| crystal | space group | case | functional | remark | surface energy per unit area [J/m^2] |
|---|---|---|---|---|---|
| Pt₃RhSi₈ | Pm3̄m | (111) surface | r2SCAN meta-GGA | - | 0.92 |
| Au2Ga | Cmc21 | (111) surface | r2SCAN meta-GGA | - | 0.69 |
| CS₂ | Cmce | (021) surface | r²SCAN+rVV10 | - | 0.12 |
| InAgSeS | I2₁2₁2₁ | (110) surface | r2SCAN meta-GGA | - | 0.40 |
| ZrSc₃O | Cm | (201) surface | r²SCAN+rVV10 | - | 1.62 |
| La3YSc4O12 | Pm | (001) surface | r2SCAN meta-GGA | - | 1.28 |
| V₆GeSi | Pm3̄ | (211) surface | r2SCAN meta-GGA | - | 2.50 |
| Bi₁₁SbF₃₆ | C2 | (111̄) surface | r2SCAN meta-GGA | - | 0.48 |
| La₄SrSi₃O₁₃ | P6₃ | (0001) surface | r2SCAN meta-GGA | may be polar | 1.75 |
| AlScMgO₄ | R3m | (101̄1) surface | r²SCAN+rVV10 | - | 1.49 |
| Mo₈Sc₁₅LaO₄₈ | Fmm2 | (100) surface | r2SCAN meta-GGA | - | 0.87 |
| A15 Nb₃Ge | - | (321) surface | r2SCAN meta-GGA | - | 2.09 |
| In₄AgCa | Cmcm | (112) surface | r2SCAN meta-GGA | - | 0.57 |
| Hf4NiGe4 | C2/m | (100) surface, no spin | r2SCAN meta-GGA | - | 1.66 |
| Rb2Pt(CN)4 | Imma | (110) surface | r2SCAN meta-GGA | - | 0.24 |
| Ag24Sb7NS32 | Cm | (11-1) surface | r2SCAN meta-GGA | - | 0.23 |
| Dy2Ir2Sn | C2/c | (11-1) surface | r2SCAN meta-GGA | - | 1.26 |
| AlNa₃As₂ | Ibam | (110) surface | r2SCAN meta-GGA | - | 0.49 |
| YFe3 | P63/mmc | (10-11) surface | r2SCAN meta-GGA | - | 1.78 |
| AgInTe2 | I-42d | (101) surface | r²SCAN+rVV10 | - | 0.41 |
| Cu₄Sc₃Ge₄ | Immm | (011) surface | r2SCAN meta-GGA | - | 1.44 |
| breithauptite (NiSb) | P63/mmc | (20-21) surface, no spin | r2SCAN meta-GGA | - | 0.89 |
| SnMg₂₆Se₂₇ | Fm3̄m | (100) surface | r2SCAN meta-GGA | - | 0.37 |
| Ba3Mn2IrO9 | R-3m | (20-25) surface | r2SCAN meta-GGA | - | 0.95 |